First-principles data

DFT (PBEsol) predicts that tetragonal CsRbH2Cl4 (I422) (remark: without LO-TO splitting) has a top zone-centre optical mode of 1017 cm^-1.
PET-OMAD-S (machine-learned potential) gives LaTeI (P4/nmm) (remark: without LO-TO splitting) a top zone-centre optical mode of 132 cm^-1.
HSE12s predicts that orthorhombic Ta5Pt (Cmmm) (remark: without LO-TO splitting) has a top zone-centre optical mode of 188 cm^-1.
PET-OMat-S+D3(BJ) (machine-learned potential) predicts that CsBaP (P4/nmm) (remark: without LO-TO splitting) has a top zone-centre optical mode of 190 cm^-1.